Computed values

With RPBE, we obtain for breithauptite (NiSb) (P63/mmc) (remark: not checked against measurements) an aa component of the squared intraband plasma frequency, (ħω_p,aa)² of 38.4 eV² and a ħ²ω_p² (Drude, E ∥ c) of 32.9 eV². With r2SCAN + SOC, we obtain for CaCu5-type SrCu<sub>5</sub> (remark: not checked against measurements) an aa component of the squared intraband plasma frequency, (ħω_p,aa)² of 23.7 eV² and a ħ²ω_p² (Drude, E ∥ c) of 56.2 eV². With PBEsol, we obtain for YNi4B (P6/mmm) (remark: not checked against measurements) an aa component of the squared intraband plasma frequency, (ħω_p,aa)² of 7.96 eV² and a ħ²ω_p² (Drude, E ∥ c) of 24.0 eV². With PBEsol, we obtain for alpha-yttrium dicarbide (remark: not checked against measurements) an aa component of the squared intraband plasma frequency, (ħω_p,aa)² of 43.5 eV² and a ħ²ω_p² (Drude, E ∥ c) of 62.8 eV². With RPBE, we obtain for L12 TaRh<sub>3</sub> (remark: not checked against measurements) a squared intraband plasma frequency in energy units, ħ²ω_p² of 28.8 eV². Calculations on rock-salt TiN (Fm-3m) with RPBE (remark: not checked against measurements) yield a squared intraband plasma frequency in energy units, ħ²ω_p² of 56.9 eV². Calculations on Heusler Cu2HfAl (Fm-3m) with r2SCAN + SOC (remark: not checked against measurements) yield a squared intraband plasma frequency in energy units, ħ²ω_p² of 33.8 eV². With r2SCAN + SOC, we obtain for Li2AgSn (F-43m) (remark: not checked against measurements) a squared intraband plasma frequency in energy units, ħ²ω_p² of 41.7 eV².